Formula	Space group	Case	Method	Result
MgPtAs	F-43m	-	HSE03+SOC	volume 18 Å³ per atom
InGa3PSb2As	Pmm2	-3% uniaxial strain along [001], other dimensions held	r²SCAN	lowest optical phonon at the zone centre (negative if imaginary) 56.70 cm⁻¹
Si2Se3S	P21	-	HSE06+D3	mean distance from S to its 2 nearest neighbours 2.135 Å; mean distance from Se to its 2 nearest neighbours 2.275 Å
BaMgB2O5	C2	-	r2SCAN+D3(BJ)	energy of formation -2.9 eV per atom
CaCd2Zn2S5	R3m	-	DFT-LDA	volume 23 Å³ per atom
MgScCu2	Fm-3m	+1% equibiaxial strain in (111)	HSE	density of states within about 0.2 eV of the Fermi level 0.572 states/eV per atom; mean Fermi velocity 5.965 10⁵ m/s; energy relative to the unstrained cell 1.735 meV/atom; mean in-plane stress, positive in tension 1.534 GPa
Hg2GeSiSb4	I-4	-	MACE-MPA-0 (machine-learned potential)	energy of formation 0.1 eV per atom
Zr4AgAl3	Pmmm	-	PET-OMAD-S (machine-learned potential)	energy of formation -0.4 eV per atom